{"formula": "Y3IrPtAgIn3", "sg": "#143", "xc": "DFT (r2SCAN)", "density of states within about 0.4 eV of the Fermi energy [states/eV per atom]": 0.527}